[r2SCAN+rVV10] Fm-3m AgCl(100) on I4/mmm Sr2TiO4(001), fit 2: separation work = 0.611 J m-2, shortest interfacial contact distance = 2.29 angstrom, interface dipole barrier = 1.56 eV
[r2SCAN+rVV10] Ir3Si4(100) [Pnma]/LaMg(100) [Pm-3m]: separation work = 3.20 J m-2, shortest interfacial contact distance = 2.80 angstrom, contact potential difference = 2.38 eV
[r2SCAN+rVV10] K3P(10-10) [P6_3/mmc]/CuGaSe2(103) [I-42d]: separation work = 1.07 J m-2, shortest interfacial contact distance = 2.30 angstrom, interface dipole barrier = -3.13 eV
[r2SCAN with HSE06 band edges] NiSi on GaP(001) (remark: this method failed a lab check: a barrier's change between two contacts on one III–V crystal; this method failed a lab check: a barrier's change between two nitrides or other such compounds on Si or Ge): n-type Schottky barrier = 1.18 eV, p-type Schottky barrier = 1.06 eV